Simulation summary

[DFT-r2SCAN] HfZr3Sb2 (space group P1, No. 1): mean bond length at the Hf site for 5-fold coordination = 2.954 angstrom